Computed values

bixbyite indium sesquioxide, F interstitial, net charge -1 e by hybrid DFT (HSE06) => fluorine–indium distance for the 3 closest indium neighbors 2.22 angstrom, F–In stretching force constant for the 3 nearest In neighbors 3.1 eV/Å², fluorine–oxygen distance for the 3 closest oxygen neighbors 2.44 angstrom, F–O stretching force constant for the 3 nearest O neighbors 4.7 eV/Å², distance between F and its 4th closest In neighbour 2.46 angstrom, k_stretch(F–In) for the 4th nearest In -0.4 eV/Å²
InAs (indium monoarsenide), substitutional F impurity at the As site, charge-neutral defect, F relaxed from the lattice site to an interstitial-like position next to a vacancy by DFT (PBEsol) => fluorine–indium separation (2 closest In atoms neighbouring F or its initial position) 2.25 angstrom, interatomic distance between F and the 3rd through 4th nearest of the indium atoms neighboring it or its unrelaxed position 3.08 angstrom